HSE06 predicts that N on O's site near the interface of amorphous HfO2 on amorphous InGaZn4O7 (6.5 Å into the amorphous InGaZn4O7 from interface 2, at a site bonded to 1 Ga + 1 In + 2 Zn) (remark: one site in one model; this method missed its lab check) has an isotropic N-14 hyperfine coupling of the atom with the most spin (charge state 0) of 26.2 MHz.

HSE06 predicts that an O vacancy with 2 N in place of 2 O beside it near the interface of amorphous SiO2 on amorphous InGaZnO4 (d_int = 1.6 Å (in a-SiO2, from interface #1)) (remark: one site in one model; this method missed its lab check) has an isotropic N-14 hyperfine coupling of the atom with the most spin (charge state +5) of 10.0 MHz.

HSE06 predicts that a single aluminum vacancy near the interface of fully strained Al0.5Ga0.5N on (0001)-oriented GaN (3.5 Å into the Al0.5Ga0.5N from interface 2, the N-face (000-1) of GaN against Al0.5Ga0.5N, site bonded to 4 N) (remark: one site in one model; this method missed its lab check) has an isotropic N-14 hyperfine coupling of the atom with the most spin (charge state 0) of 11.4 MHz.

HSE06 gives a gallium vacancy near the interface of Si3N4 with the two polar faces of Al0.25Ga0.75N (IF 1, metal-face (0001) Al0.25Ga0.75N against Si3N4, depth 5.8 Å in Al0.25Ga0.75N, NN: 4 N) (remark: one site in one model; the defect moves or rebonds away from this site; this method missed its lab check) an isotropic N-14 hyperfine coupling of the atom with the most spin (charge state +4) of 27.7 MHz.

HSE06 gives a Ga vacancy near the interface of SiO2 on the polar faces of Al0.25Ga0.75N (3.2 Å into the Al0.25Ga0.75N from interface 1, the metal face, (0001), of Al0.25Ga0.75N against SiO2, at a site bonded to 4 N) (remark: one site in one model; this method missed its lab check) an isotropic N-14 hyperfine coupling of the atom with the most spin (charge state 0) of 11.6 MHz.